Calculated properties

Calculations on ZrSnSe4 (Cmmm) (at 3 GPa) with rev-vdW-DF2 yield a density of states within about 0.2 eV of the Fermi energy of 0.238 states/eV per atom.
Calculations on O8 P2 Te1 (Pnnm, #58) (relaxed from the Pnnm structure) with PBE+D3(BJ) yield a unit-cell edge length a of 6.787 Å, a cell length b of 7.656 Å, a unit cell dimension c of 5.208 Å, a crystallographic density D_x of 3.897 g/cc, a mean nearest-neighbour (NN) spacing of 1.582 Å and a d_min(Te–any atom) of 1.948 Å.
Calculations on N2 V1 W1 (P3m1, #156) with GGA-PBEsol yield an atomic volume of 9 A^3/atom.
Calculations on Fe4 Ni1 Pd2 Pt1 (C2/m, #12) (cell parameters taken from Fe4Co2PtNi) with GGA-PBEsol yield a net spin moment of 1.6 μB/atom.
With MACE-MPA-0 (machine-learned potential), we obtain for F3 O4 P1 Pt3 (R3, #146) a bulk modulus K of 27 GPa.
Calculations on Co1 Fe2 Ni1 Pd2 (Amm2, #38) with PET-OMat-S (machine-learned potential) yield an atomic volume of 13 A^3/atom.
Calculations on C1 Hf1 N3 Ti3 (Amm2, #38) with vdW-DF-C09 yield an atomic volume of 10 A^3/atom.
With HSE06@PBE, we obtain for ordered Hg0.5Zn0.5S (Cm, #8) (biaxially strained by -0.8% in the (001) plane) a computed E_gap of 1.5 eV.